1. Si(100)-(2×1), with one H on each dimer atom, reaction Si-H* + BCl3 → Si-BCl2* + HCl (ligand exchange on a hydrogen-ended surface), 1.18 nm² cell: transition-state theory on r2SCAN+rVV10 (remark: not checked against measurements) log10 of the rate of crossing the barrier in s⁻¹ (from the gas at 1 Torr, per free site, 100 °C) -14.3, log10 of the rate of crossing the barrier in s⁻¹ (from the gas at 1 Torr, per free site, 200 °C) -10.9, log10 of the rate of crossing the barrier in s⁻¹ (from the gas at 1 Torr, per free site, 300 °C) -8.6, log10 of the rate of crossing the barrier in s⁻¹ (from the gas at 1 Torr, per free site, 400 °C) -7.0, log10 of the rate constant of crossing the barrier in s⁻¹ (from the adsorbed state, 100 °C) -6.6, log10 of the rate constant of crossing the barrier in s⁻¹ (from the adsorbed state, 200 °C) -2.6
2. gas-phase ion-pair formation e⁻ + InMe2(SiCl3) → InMe(SiCl3)⁺ + CH3⁻ + e⁻: ωB97M-V//ωB97X-D3(BJ) (remark: not checked against measurements) thermochemical threshold energy at 0 K 8.97 eV
3. single Mo adatom on the W_0.75Au_0.25 top layer of W(110): r2SCAN+rVV10 (remark: the added element's arrangement is assumed) distance to the nearest W atom (at the easiest hop's saddle) 2.32 Å, height above the clean surface's outermost atom (at the easiest hop's saddle) 1.74 Å, Bader charge (at the easiest hop's saddle) 0.31 e, magnitude of its Hirshfeld spin moment (at the easiest hop's saddle) 2.35 μB
4. MoO₂I(ads) on Si-terminated MoSi₂(112), tetragonal phase: r2SCAN+rVV10//rev-vdW-DF2 (remark: the same calculation in rev-vdW-DF2 missed its lab check; the surface itself rearranges) adsorption energy (negative if bound) -5.44 eV, formation energy (against Mo(s), HI(g), H2O(g) and H2(g)) -3.53 eV